DFT results

Task: estimate the r2SCAN+rVV10 result for AlGa5Ta2 in P21.
Answer: volume 15.4 Å³/atom